| crystal | system | theory | remark | ΔE_B(Si 2p) relative to the same atom in the defect-free system [eV] | contribution of initial-state effects to the silicon 2p XPS shift compared with the same atom without the defect [eV] | final-state component of the Si 2p CLS vs. the same atom in the defect-free cell [eV] |
|---|---|---|---|---|---|---|
| SiO₂ layer on the (001) surface of silicon | Si atom (bonded to 3 O at 1.61 to 1.63 Å and 1 S at 2.12 Å; bonded to the added S; 3.2 Å into the amorphous SiO2 from the interface) at a Si dangling bond (backed by three O) with added SH (charge 0; 3.3 Å into the amorphous SiO2 from the interface) in a stack | PBEsol ΔSCF on HSE06 geometries | atoms' shifts narrowly missed their lab check; one small model of the interface; the frozen core made Si's shifts 12% too large in test molecules | 0.40 | 0.67 | -0.27 |